Computed values

- InAlO₃ (indium aluminum oxide) (No. 161), (101̄0) in-plane biaxial strain of -2%: DFT-PBEsol energy relative to the unstrained cell 8.425 meV/atom, mean in-plane stress, positive in tension -6.687 GPa